Simulation summary

Calculations on the reaction Si-O + H2 → Si-H + H-O of one molecule with one Si-O bond in La2Si2O7 in non-crystalline form (single typical site, bond length 1.61 Å, target Si coordination: 4 O, leaving O coordination: 1 Si and 2 La, angles to the bond at O: 100°, 143°) with transition-state theory on r²SCAN+rVV10 (remark: not checked against measurements; a learned potential made the glass; includes the molecule's move from another atom, where it may react more easily; the attacked bond doesn't fully break; no tunnelling or back reaction) yield a log10(A/s⁻¹) at 25 °C (ZPE term included in A) of 14.1, a log10(A/s⁻¹) at 400 °C (ZPE term included in A) of 13.4 and a log10(A/s⁻¹) at 900 °C (ZPE term included in A) of 13.2.
With transition-state theory on r²SCAN+rVV10, we obtain for the reaction Si-O + H2S → Si-SH + H-O of one molecule with one Si-O bond in PSG with a cation fraction P/(P + Si) of 1/9 (model Si32P4O74) (a single 1.63 Å bond, picked for its low product energy, between the attacked Si (bound to 4 O) and the leaving O (bound to 2 Si, bond angle 137°)) (remark: not checked against measurements; the glass is a bond-switching model; no tunnelling or back reaction) a log10(A/s⁻¹) at 25 °C (ZPE term included in A) of 10.8, a log10(k/s⁻¹) at 400 °C, with the molecule already next to the bond of -13.4, a log10 of the rate in s⁻¹, normalized per bond, at the equilibrium gas loading for 1 bar and 400 °C of -16.1, a log10(A/s⁻¹) at 400 °C (ZPE term included in A) of 10.3, a log10(k/s⁻¹) at 900 °C, with the molecule already next to the bond of -3.4 and a log10 of the rate in s⁻¹, normalized per bond, at the equilibrium gas loading for 1 bar and 900 °C of -7.1.